Calculated properties

r²SCAN+rVV10 predicts that Zn$_{2}$Sb$_{2}$S$_{5}$ (P2) has a volume of 25 Å³ per atom.
r²SCAN+rVV10 gives Zr$_{2}$Te$_{3}$F$_{2}$ (P2$_{1}$) a volume of 26 Å³ per atom.
r²SCAN gives InGa$_{2}$AlO$_{6}$ (P6$_{3}$/mcm) a volume of 11 Å³ per atom.
r²SCAN predicts that SrCa$_{4}$Si$_{2}$ (I$\bar{4}$m2) has a volume of 35 Å³ per atom.
r²SCAN gives FeCoIr$_{2}$ (P4mm) a volume of 13 Å³ per atom.
r²SCAN predicts that Ba$_{2}$SnO$_{3}$ (P6$_{3}$) has a volume of 21 Å³ per atom.
r²SCAN+rVV10 predicts that Co2Zr2TaN5 (Cm) has a volume of 11 Å³ per atom.
revTPSS gives YCoSi$_{2}$ (Cmcm) a volume of 16 Å³ per atom.